Simulation summary

HISS gives Li1 Sc1 Se4 Zn2 [I-42m] (remark: doubtful) a harmonic average of the effective mass of holes over crystal directions of 1.056 mₑ. TASK gives Sr2Ca4P3At3 [C2/m] a harmonic average of the effective mass of holes over crystal directions of 0.866 mₑ. LDA predicts that MgCd4S2Se3 [R3m] has a harmonic average of the effective mass of holes over crystal directions of 0.219 mₑ. TM predicts that As1 C1 Li1 O1 [Cmcm] has a harmonic average of the effective mass of holes over crystal directions of 0.726 mₑ. rVV10 gives Bi1 S4 Sb3 Te2 [Pm] (remark: doubtful) a harmonic average of the effective mass of holes over crystal directions of 0.474 mₑ. r2SCAN predicts that Ac1 Ag1 Pb2 Se4 [I4/mmm] has a harmonic average of the effective mass of holes over crystal directions of 0.147 mₑ. MGGAC predicts that Hf1 Se4 Sr2 [Pbam] has a harmonic average of the effective mass of holes over crystal directions of 0.575 mₑ. PBEsol gives ordered MgGe0.5Si0.5As2 [I-4] a harmonic average of the effective mass of holes over crystal directions of 0.198 mₑ, a VRH shear modulus G of 25.85 GPa, a Young's modulus (Voigt–Reuss–Hill average) of 67.73 GPa, an elastic stiffness constant C11 of 92.09 GPa and an elastic stiffness constant C12 of 44.36 GPa.